Calculated properties

r²SCAN + transition-state theory with a kT/h prefactor gives a regular Zn–O bond near the a-Al2O3/ZnO(11-20) interface (0.1 Å into the ZnO from interface 1, total charge 0, reaction: Zn-O + H2 → Zn-H + H-O) (remark: one path at one site in one model; the reactants have a lower arrangement; not checked against measurements) a log10 kf (kf in s⁻¹, ZPE-corrected) at 125 °C of 10.7 and a log10 kf (kf in s⁻¹, ZPE-corrected) at 400 °C of 11.8. HISS + transition-state theory with a kT/h prefactor predicts that a regular O atom near the interface of SiO2 on the polar faces of 4H-SiC (2.5 Å into the amorphous SiO2 from interface 2, the C face, (000-1), of 4H-SiC against SiO2, total charge +1, reaction: H in a bond of the channel → H on the interface's O) (remark: one path at one site in one model; the bonds that change differ from those named; may include a change elsewhere in the stack; not checked against measurements) has a log10 kf (kf in s⁻¹, ZPE-corrected) at 125 °C of -10.3, a log10 kf (kf in s⁻¹, ZPE-corrected) at 400 °C of -0.6, a zero-point-corrected log10 of the reverse reaction rate in s⁻¹ at 125 °C of -11.2 and a zero-point-corrected log10 of the reverse reaction rate in s⁻¹ at 400 °C of -1.1. HSE06 + transition-state theory with a kT/h prefactor gives oxygen vacancy (V_O) in the vicinity of the HfSiO4/Si(001) interface (0.9 Å into the amorphous HfSiO4 from interface 1, the upper (001) face of Si against HfSiO4, total charge +1, reaction: among the atoms of Si-H-Si, a step that breaks Si-H and forms Si-Si, O-Hf and O-H) (remark: one path at one site in one model; a more direct path may be much lower; not checked against measurements) a log10 kf (kf in s⁻¹, ZPE-corrected) at 125 °C of -4.3, a log10 kf (kf in s⁻¹, ZPE-corrected) at 400 °C of 3.0, a zero-point-corrected log10 of the reverse reaction rate in s⁻¹ at 125 °C of -5.6 and a zero-point-corrected log10 of the reverse reaction rate in s⁻¹ at 400 °C of 2.2. HISS + transition-state theory with a kT/h prefactor predicts that the oxygen vacancy near the interface between a HfO2/SiO2 stack and Si0.75Ge0.25(001) strained to the silicon lattice (0.3 Å into the Si0.75Ge0.25 from interface 1, the upper (001) face of Si0.75Ge0.25 against SiO2, total charge 0, reaction: Si-Si + H2 → Si-H + H-Si) (remark: one path at one site in one model; not checked against measurements) has a log10 kf (kf in s⁻¹, ZPE-corrected) at 125 °C of -18.8, a log10 kf (kf in s⁻¹, ZPE-corrected) at 400 °C of -5.6, a zero-point-corrected log10 of the reverse reaction rate in s⁻¹ at 125 °C of -9.4 and a zero-point-corrected log10 of the reverse reaction rate in s⁻¹ at 400 °C of -0.1.